DFT results

Compound & Method & Shortest bond from adsorbate O to surface Mo [Å] \\
\hline
atomic O adsorbed on Mo(110) & rev-vdW-DF2 & 2.03 \\